Task: estimate the DFT (r2SCAN) result for a VW2Mo2(111) slab in C2/m.
Answer: work function φ 4.69 eV

Q: What does DFT (r2SCAN) give for an ordered HgGeAs0.5P1.5(20-1) slab in C2?
A: The surface formation energy is 0.55 J/m².

Task: estimate the r2SCAN+U result for a NiTa2O6(110) slab in P42/mnm.
Answer: surface formation energy 1.09 J/m²

Q: What does DFT (r2SCAN) give for a Li2Ga7(10-14) slab in R3m (remark: may be polar)?
A: The surface formation energy is 0.87 J/m².

Q: What does hybrid DFT (HSE06) give for RbLaS4 in P4/nbm?
A: The calculated direct band gap is 2.75 eV, the density is 3.68 g cm⁻³ and the energy above the lowest-energy combination of other phases is 17 meV atom⁻¹.

Task: estimate the DFT (r2SCAN) result for a Mn3CoSi(210) slab in P213.
Answer: work function φ 4.19 eV

Task: estimate the strained cells' levels (r2SCAN, without spin-orbit coupling) result for ordered Mg0.5Cd0.5SnP2 in I-4.
Answer: DP constant for holes 1.6 eV

Q: What does r2SCAN+rVV10 give for ScNi4In in F-43m?
A: The volume is 13.2 Å³ per atom.